Calculated properties

r2SCAN predicts that a nickel interstitial adjacent to gallium on a lattice site (Ni_i–Ga_Si) in diamond cubic silicon (spin state with total moment 1 μB for defect charge 0 and 0 μB for defect charge -1) (remark: such energies were too low in their lab check) has a vertical emission energy for recombination of a conduction band electron with the defect in charge state 0 of 0.32 eV, a vertical optical ionization energy, electron to the conduction band, initial charge state -1 of 0.48 eV, a vertical photoluminescence energy for hole capture at charge -1 of 0.29 eV and a vertical optical ionization energy, hole to the valence band, initial charge state 0 of 0.45 eV.
G0W0@ωB97X-D3(BJ)//ωB97X-D3(BJ) gives gaseous InFI2 (name: fluorodiiodoindium) (remark: not checked against measurements) an electron binding energy of occupied level 8, numbered downward from the highest with degenerate levels taken together of 21.5 eV, an electron binding energy of occupied level 9, numbered downward from the highest with degenerate levels taken together of 26.1 eV and an electron binding energy of occupied level 10, numbered downward from the highest with degenerate levels taken together of 34.8 eV.